First-principles data

formula & space group & method & calculated smallest valence-to-conduction band gap at the same k-point [eV] \\
\hline
HfPtS4 & P2/m & HSE06@PBE & 1.780 \\